Simulation summary

Crystal & Space group & Theory & Result \\
\hline
La6NiOs2Br3 & C2/m & r2SCAN+rVV10 & Fermi-level density of states g(E$_F$) in the presence of SOC 0.38 per eV per atom \\
CoIr3 & P63/mmc & r2SCAN meta-GGA & Fermi-level density of states g(E$_F$) in the presence of SOC 0.90 per eV per atom; atomization energy per atom with SOC 5.91 eV/atom \\
Pb$_3$Gd$_8$O$_8$ & C2/m & r2SCAN meta-GGA & Fermi-level density of states g(E$_F$) in the presence of SOC 0.07 per eV per atom \\
Ti$_4$MnBi$_2$ & I4/mcm & r2SCAN meta-GGA & Fermi-level density of states g(E$_F$) in the presence of SOC 0.41 per eV per atom \\